Simulation summary

NH4HCO3 (Pccn)
functional: r2SCAN+rVV10 shifted to the HSE06 gap
n$_{a}$(589 nm): 1.45
RI at 589 nm (along b): 1.57
refractive index n in the crystallographic c direction at λ = 589 nm: 1.58
experiment: refractive index 1.536 (teschemacherite, single crystal, at 589 nm, single listed index), refractive index 1.5358 (at 589 nm, anisotropic crystal)

AuNpO$_{2}$(TeO$_{3}$)$_{2}$ (C2/m)
functional: r2SCAN shifted to the HSE06 gap + spin-orbit coupling
RI at 589 nm (along b): 2.05
refractive index at 589 nm for light polarized at 24° to a: 2.08
index of refraction at 589 nm for light polarized 45° from the c-axis: 2.18

Tl2Pb2NpO6 (C2/m)
functional: r2SCAN shifted to the HSE06 gap
index of refraction at 589 nm for light polarized 42° from the c-axis: 2.31
refractive index at 589 nm for light polarized at 28° to a: 2.45
RI at 589 nm (along b): 2.46

CsLuS2 (R-3m)
functional: r2SCAN+rVV10 shifted to the HSE06 gap
real part of the refractive index at 589 nm with the electric field perpendicular to c: 2.31
refractive index n in the crystallographic c direction at λ = 589 nm: 2.25

CeNF (P4/nmm)
functional: r2SCAN shifted to the HSE06 gap
real part of the refractive index at 589 nm with the electric field perpendicular to c: 3.15
refractive index n in the crystallographic c direction at λ = 589 nm: 2.70

Sr$_{3}$Ca$_{5}$Mn$_{5}$Ti$_{3}$O$_{24}$ (P1)
functional: r2SCAN+U shifted to the HSE06 gap
refractive index at 589 nm for light polarized at 3° to a: 2.63
n(589 nm) at 17° from the b axis: 2.68
index of refraction at 589 nm for light polarized 17° from the c-axis: 2.70

Fr$_{2}$KAs (P6$_{3}$/mmc)
functional: r2SCAN+rVV10 shifted to the HSE06 gap
real part of the refractive index at 589 nm with the electric field perpendicular to c: 0.97
refractive index n in the crystallographic c direction at λ = 589 nm: 1.56

NaCaTaO$_{4}$ (Cmcm)
functional: r2SCAN shifted to the HSE06 gap
n$_{a}$(589 nm): 1.76
RI at 589 nm (along b): 1.81
refractive index n in the crystallographic c direction at λ = 589 nm: 1.79